Formula & Case & Method & Remark & Result \\
\hline
amorphous AlN & reaction Al-N + NH3 → Al-NH2 + H-N of one molecule with one Al-N bond, at one 1.86 Å bond picked for a low transition state, with the attacked Al bonded to 4 N, and the leaving N to 4 Al at angles of 86°, 107° and 162° to the bond, with the molecule beside it, before it reacts & r2SCAN+rVV10 & a learned potential made the glass; other bonds change too & r(Al_attacked–N_leaving) 1.91 angstrom; Al–N distance (attacked atom to the molecule's N) 2.66 angstrom; separation of the migrating hydrogen from the molecule-derived nitrogen 1.07 angstrom; distance between the leaving-group nitrogen and the transferring hydrogen 1.58 angstrom \\
vitreous Al$_3$O$_3$N & reaction Al-N + H2O → Al-OH + H-N of one molecule with one Al-N bond, at one 1.82 Å bond picked as typical, with the attacked Al bonded to 2 O and 2 N, and the leaving N to 4 Al at angles of 106°, 115° and 127° to the bond, in the product & r2SCAN+rVV10 & a learned potential made the glass; other bonds change too; the attacked bond doesn't fully break & r(Al_attacked–N_leaving) 1.83 angstrom; Al–O distance (attacked atom to the molecule's O) 1.90 angstrom; separation of the migrating hydrogen from the molecule-derived oxygen 3.26 angstrom; distance between the leaving-group nitrogen and the transferring hydrogen 1.02 angstrom \\